Si4 Ta2 W1 Zr1 [Pmm2]; GGA-PBEsol; density of states within about 0.2 eV of the Fermi energy 0.418 states/eV per atom
lutetium orthoaluminate (LuAlO3) [R3c]; WC; conduction-band effective mass 0.38 m₀